First-principles data

compound & space group & case & functional & result \\
\hline
intermetallic RbSn & I41/acd & temperature: 600, carriers: holes, doping: 19 & r²SCAN & p-type power factor anisotropy at 600 K (AMSET, best-axis peak over worst-axis value at the same doping) 1.1; dimensionless figure of merit at 600 K, optimized over hole concentration, for an assumed phonon thermal conductivity 0.07; hole deformation potential 0.7 eV; electronic contribution to the dielectric constant as entered in AMSET 7.7; relative permittivity εr (static, AMSET input) 11.9; effective polar phonon frequency in energy units 10 meV \\
Sr4BiNTe & I4mm & temperature: 600, carriers: holes, doping: 19 & r²SCAN & p-type power factor anisotropy at 600 K (AMSET, best-axis peak over worst-axis value at the same doping) 2.8; dimensionless figure of merit at 600 K, optimized over hole concentration, for an assumed phonon thermal conductivity 0.16; hole deformation potential 1.6 eV; electronic contribution to the dielectric constant as entered in AMSET 7.2 \\
Cu2CdSiSe2S2 & C2 & temperature: 600, carriers: holes, doping: 19 & r²SCAN & p-type power factor anisotropy at 600 K (AMSET, best-axis peak over worst-axis value at the same doping) 1.4; dimensionless figure of merit at 600 K, optimized over hole concentration, for an assumed phonon thermal conductivity 0.73; hole deformation potential 1.2 eV; electronic contribution to the dielectric constant as entered in AMSET 7.6; relative permittivity εr (static, AMSET input) 10.3; effective polar phonon frequency in energy units 25 meV \\
alpha-cesium monoantimonide & P212121 & temperature: 600, carriers: holes, doping: 19 & r²SCAN & p-type power factor anisotropy at 600 K (AMSET, best-axis peak over worst-axis value at the same doping) 14.9; dimensionless figure of merit at 600 K, optimized over hole concentration, for an assumed phonon thermal conductivity 0.25; hole deformation potential 0.9 eV; electronic contribution to the dielectric constant as entered in AMSET 6.8; relative permittivity εr (static, AMSET input) 10.4; effective polar phonon frequency in energy units 8 meV \\